Calculated properties

Formula & Case & Theory & Remark & Rising-edge energy at 0.25 Mb in the O K-edge absorption spectrum [eV] & O K-edge absorption centroid position in the 528–548 eV window [eV] & X-ray absorption peak energy E$_p$ (O K edge, 1st of 4 peaks) [eV] & Position of the 2nd of 4 oxygen K-edge absorption peaks [eV] & O K-edge XAS peak energy E$_{peak}$ (3rd of 4) [eV] & Energy of the 4th of 4 peaks in the oxygen K-edge X-ray absorption spectrum [eV] \\
\hline
non-crystalline InGaZnO$_4$ formed by cooling at 3 kelvin per picosecond & O atom (neighbours Zn at 1.92 Å (which has 4 O), Zn at 1.96 Å (4 O), In at 2.27 Å (5 O), In at 2.27 Å (6 O); 2.49 Å from the defect) at an O vacancy (charge +2; the missing O was bonded to 2 In and 1 Zn; nearest metals In at 2.2 Å, Zn at 2.5 Å, Ga at 2.9 Å, In at 3.4 Å and Zn at 3.5 Å), 1 eV line broadening, absolute energy scale set by the measured peak of ZnO & LAK with a full core hole on r2SCAN geometries & such values missed their lab check; a learned potential made the glass & 531.31 & 538.52 & 532.2 & 534.9 & 539.0 & 542.2 \\